DFT results

Al<sub>4</sub>PN<sub>2</sub>Sb (No. 6) was studied in DFT-r2SCAN, where its density equals 3.857 g/cm³, its mean distance to the nearest neighbour equals 2.056 Å, its lattice constant a equals 4.830 Å, its lattice constant b equals 3.315 Å, its lattice constant c equals 7.762 Å and its β of the conventional cell equals 90.83 °.
Within HSE06+D3, tellurium disulfide (No. 5) is found to have a calculated band gap of 2.16 eV.